First-principles data

ordered Mg0.5Zn0.5O(11-20) (space group R3m), 8.2 Å thick film | GGA-PBEsol (remark: doubtful: it includes the strain energy of another functional's geometry) | surface energy: 1.17 J/m²
NiRuSi4(101) (space group P4/mmm), 6.4 Å thick film | GGA-PBE | work function: 4.97 eV
MoAu5 (space group P-3m1) | GGA-PBE (remark: doubtful: the cell and its end members may not have kept one structure) | energy of mixing from Mo and Au in the Im-3m structure: 268.3 meV/atom
rutile MoO2 (space group P42/mnm), (001) surface, 6.3 Å film | PET-OMat-S (machine-learned potential) (remark: doubtful: the cells may differ in a second way, such as a distortion that only some of them made, so their differences needn't come from the stated change) | surface energy: 1.45 J/m²